## PaAl₃ (R3̄m, #166)
r²SCAN results
bulk modulus K: 101 GPa